Calculated properties

At the HSE06 + spin-orbit coupling level, Rh2WO6 (P42/mnm) shows an intrinsic Saa(600 K) of -640 μV/K and an intrinsic Scc(600 K) of -425 μV/K.
At the r²SCAN + spin-orbit coupling level, Ca₄GeN₄ (No. 14) shows a σ/τ (undoped, 900 K) of 0.00012 ×10¹⁸ per Ω m s.
According to DFT-r2SCAN, a-Fe₀.₇₇B₀.₁₄Ni₀.₀₉ (remark: a learned potential made the glass) has a Young's modulus of 148.275 GPa.
According to DFT-r2SCAN, orthorhombic TbCrO₃ has a Néel temperature excluding 4f moments of 100 K, a MFA critical temperature neglecting the 4f magnetic moments of 139 K, a Curie–Weiss temperature excluding 4f moments of -149 K, a magnon bandwidth W of 26 meV and a highest magnon speed of 8.6 km s⁻¹.